We ran r²SCAN on Zr4ON [I41md] and found that its volume is 16 Å³/atom.
When FeB-type titanium monosilicide is calculated with r²SCAN, the resistivity at 300 K is 21 μΩ cm. As measured, it has a resistivity of 63 μΩ cm (298 K).
When alpha-magnesium sulfate is calculated with HSE06's gap, shifted by Allen-Heine-Cardona theory (r2SCAN) and a learned potential's expansion (of a structure that only it relaxed), the band gap at 300 K, with r2SCAN's phonons is 6.91 eV.
We ran strained cells' levels (r2SCAN, without spin-orbit coupling) on TiGe2O6 [C2/c] and found that its holes' deformation potential is 0.8 eV.
We ran r²SCAN on kyanite-type Al2GeO5 [P-1] and found that its volume is 10 Å³/atom.
When V7Mo [R-3m] is calculated with r2SCAN, with independent particles, the film's extinction coefficient k at 193 nm is 2.37, the film's refractive index n at 193 nm is 0.69 and the thickness for an optical density of 3 at 193 nm is 48 nm.
When Ni4GaGe3 [Pmc21] is calculated with r2SCAN+rVV10, the formation energy is -0.3 eV/atom.
When Ho2InTe [Fm-3m] is calculated with r2SCAN+rVV10 (remark: 4f moments left out), the magnetic moment is 0.0 μB/atom.
When Y4Zr3O12 [P1] is calculated with r²SCAN, the bulk modulus is 176 GPa.
When Hg2BeTe3 [Cc] is calculated with r2SCAN+rVV10, the formation energy is -0.2 eV/atom.
When SbTe [P-3m1] is calculated with rev-vdW-DF2, the formation energy is -0.1 eV/atom.
We ran r2SCAN+U on Li2NiO2F [C2/m] and found that its volume is 8 Å³/atom.
We ran HSE06 with spin-orbit coupling where it matters, averaged at 300 K, over all directions on Sr2Ag2ZrS5 [C2/m] and found that its mean hole mass in HSE06 is 0.59 mₑ.
We ran r2SCAN+rVV10 on the SmIO5(11-2) surface [C2/c] (remark: 4f levels left out) and found that its ionization potential is 7.0 eV.
When ZnBeSi2N4 [P21] is calculated with r2SCAN with the gap of HSE06, with independent particles, the film's extinction coefficient k at 193 nm is 0.07 and the film's refractive index n at 193 nm is 2.63.
When KScH2As2O8 [C2/c] is calculated with the Bethe-Salpeter equation for an X-ray absorption spectrum (on r2SCAN's bands) (remark: at one of O's 4 sites), the cross-section at the first peak of the O K edge by the Bethe-Salpeter equation is 2.16 Mb.
When the HgAu2SiTeSe3(010) surface [Cm] is calculated with r2SCAN+rVV10, the surface energy is 0.3 J/m2.
When ZrTi2N [Cmmm] is calculated with r2SCAN, from the optical spectrum, the plasma energy of the free electrons is 3.54 eV.
When TmCo2Ga3 [Cmcm] is calculated with r²SCAN, the formation energy is -0.4 eV/atom.
We ran r2SCAN+rVV10 on Ti3Mo2 [I4/mmm] (remark: the magnetic order is undecided) and found that its largest atomic moment is 0.20 μB, its magnetisation is 0.09 T, its size of the spin polarisation at Fermi level is 1 % and its lead of parallel spins over the best other order is 2 meV per magnetic atom.
When Cu2ZnGeTe4 [I-42m] is calculated with r2SCAN, from the Fermi surface, the mean plasma frequency is 0.53 eV.
We ran r2SCAN+rVV10 on the ordered InAs0.875P0.125(331) surface [F-43m] and found that its surface energy is 0.9 J/m2.
We ran r²SCAN on Yb3Pd4Ge4 [Immm] (remark: the magnetic order is undecided) and found that its magnetic moment is 0.1 μB/atom.
When CaZrGeO5 [P-1] is calculated with Boltzmann equation in r2SCAN, the share of the lattice thermal conductivity that is tunnelling between modes at 300 K by the Boltzmann equation in r2SCAN is 20.48 %, the ratio of the best direction's lattice thermal conductivity to the worst's at 300 K by the Boltzmann equation in r2SCAN is 1.35, the lattice thermal conductivity in r2SCAN at 300 K in the worst direction is 2.32 W/(m K), the mean width of the phonons, as a share of their frequency, at 300 K by the Boltzmann equation in r2SCAN is 3.52 % and the mean lattice thermal conductivity at 300 K by the Boltzmann equation in r2SCAN is 2.78 W/(m K).